First-principles data

vdW-DF-C09 predicts that ZrTaSi2Te2 (Imma) (remark: doubtful: it includes the strain energy of another functional's geometry) has an E_form of -0.6 eV per atom.